Calculated properties

With r2SCAN, we obtain for Ti10VBi5 intermetallic (space group I422) a mean Bader charge (Ti) of 0.85 e, a mean Bader charge (V) of -0.65 e and a mean Bader charge (Bi) of -1.58 e.

With r²SCAN+rVV10, we obtain for CaLa2CBi (space group P4/mmm) a quadrupole coupling size (Bi) of 107 MHz and a highest NQR line (Bi) of 17.8 MHz.

With r2SCAN, we obtain for YAmN2 (space group R-3m) an energy of formation of -1.6 eV/atom.

Calculations on Y2NbPd9 intermetallic (space group P4/mmm) with r2SCAN yield a states at the Fermi level of 0.14 per eV per atom.